{"formula": "CdCu₂Se₂SiTe₂", "sg": "Fmm2", "xc": "r²SCAN", "hole polaron binding energy (Fröhlich model) [meV]": 8, "binding energy Eb of the Frohlich electron polaron [meV]": 4}
{"formula": "ordered Hf₀.₇₅Zr₀.₂₅O₂", "sg": "P1", "xc": "r²SCAN", "hole polaron binding energy (Fröhlich model) [meV]": 256, "binding energy Eb of the Frohlich electron polaron [meV]": 257}
{"formula": "ordered CdTe₀.₇₅S₀.₂₅", "sg": "Pmm2", "xc": "r²SCAN", "hole polaron binding energy (Fröhlich model) [meV]": 18, "binding energy Eb of the Frohlich electron polaron [meV]": 8}
{"formula": "AlGaMgSeTe₃", "sg": "P1", "xc": "r²SCAN", "hole polaron binding energy (Fröhlich model) [meV]": 26, "binding energy Eb of the Frohlich electron polaron [meV]": 17}
{"formula": "Mg3ZnO4", "sg": "P4/mmm", "xc": "r²SCAN", "hole polaron binding energy (Fröhlich model) [meV]": 256, "binding energy Eb of the Frohlich electron polaron [meV]": 132}
{"formula": "ordered Ga₀.₂₅Al₀.₇₅Sb", "sg": "P-43m", "xc": "r²SCAN", "hole polaron binding energy (Fröhlich model) [meV]": 4, "binding energy Eb of the Frohlich electron polaron [meV]": 2}
{"formula": "ordered In₀.₅Al₀.₅P", "sg": "I-42d", "xc": "r²SCAN", "hole polaron binding energy (Fröhlich model) [meV]": 19, "binding energy Eb of the Frohlich electron polaron [meV]": 15}
{"formula": "Mg₆O₈Ti", "sg": "Fm-3m", "xc": "r²SCAN", "hole polaron binding energy (Fröhlich model) [meV]": 555, "binding energy Eb of the Frohlich electron polaron [meV]": 498}
{"formula": "zinc blende SeZn", "sg": "F-43m", "xc": "r²SCAN", "hole polaron binding energy (Fröhlich model) [meV]": 26, "binding energy Eb of the Frohlich electron polaron [meV]": 12}
{"formula": "BCu₂InS₄", "sg": "I-4", "xc": "r²SCAN", "hole polaron binding energy (Fröhlich model) [meV]": 25, "binding energy Eb of the Frohlich electron polaron [meV]": 11}
{"formula": "BaCuS₃Sc", "sg": "Cmcm", "xc": "r²SCAN", "hole polaron binding energy (Fröhlich model) [meV]": 55, "binding energy Eb of the Frohlich electron polaron [meV]": 53}
{"formula": "S₄SnSr₂", "sg": "Ama2", "xc": "r²SCAN", "hole polaron binding energy (Fröhlich model) [meV]": 101, "binding energy Eb of the Frohlich electron polaron [meV]": 52}
{"formula": "ordered Ga₀.₅Al₀.₅Sb", "sg": "P-4m2", "xc": "r²SCAN", "hole polaron binding energy (Fröhlich model) [meV]": 3, "binding energy Eb of the Frohlich electron polaron [meV]": 2}
{"formula": "O₃SrZn₂", "sg": "Immm", "xc": "r²SCAN", "hole polaron binding energy (Fröhlich model) [meV]": 220, "binding energy Eb of the Frohlich electron polaron [meV]": 94}
{"formula": "BaO₈P₂Si", "sg": "C2/m", "xc": "r²SCAN", "hole polaron binding energy (Fröhlich model) [meV]": 396, "binding energy Eb of the Frohlich electron polaron [meV]": 177}
{"formula": "wurtzite-stannite Cu₂HgS₄Si", "xc": "r²SCAN", "hole polaron binding energy (Fröhlich model) [meV]": 24, "binding energy Eb of the Frohlich electron polaron [meV]": 12}
{"formula": "MgCdTe2", "sg": "R3m", "xc": "r²SCAN", "hole polaron binding energy (Fröhlich model) [meV]": 23, "binding energy Eb of the Frohlich electron polaron [meV]": 11}
{"formula": "In₂SSe₃Zn", "sg": "P1", "xc": "r²SCAN", "hole polaron binding energy (Fröhlich model) [meV]": 27, "binding energy Eb of the Frohlich electron polaron [meV]": 13}
{"formula": "Ca2NF", "sg": "Fd-3m", "xc": "r²SCAN", "hole polaron binding energy (Fröhlich model) [meV]": 447, "binding energy Eb of the Frohlich electron polaron [meV]": 120}
{"formula": "SeSn", "sg": "P2₁/m", "xc": "r²SCAN", "remark": "The slope is steeper than 3 meV/K, far beyond any that we have tested, so it's doubtful; By 300 K the gap moves by over half of itself, which is too much for a theory of second order", "hole polaron binding energy (Fröhlich model) [meV]": 7, "binding energy Eb of the Frohlich electron polaron [meV]": 11}
{"formula": "TeZn", "sg": "F-43m", "xc": "r²SCAN", "hole polaron binding energy (Fröhlich model) [meV]": 13, "binding energy Eb of the Frohlich electron polaron [meV]": 6}
{"formula": "As₂Ca₂Cd", "sg": "Cmc2₁", "xc": "r²SCAN", "hole polaron binding energy (Fröhlich model) [meV]": 20, "binding energy Eb of the Frohlich electron polaron [meV]": 12}
{"formula": "In₂Li₂S₆Si", "sg": "Cc", "xc": "r²SCAN", "hole polaron binding energy (Fröhlich model) [meV]": 79, "binding energy Eb of the Frohlich electron polaron [meV]": 47}
{"formula": "ordered Ga₀.₇₅Al₀.₂₅N", "sg": "P-43m", "xc": "r²SCAN", "hole polaron binding energy (Fröhlich model) [meV]": 112, "binding energy Eb of the Frohlich electron polaron [meV]": 47}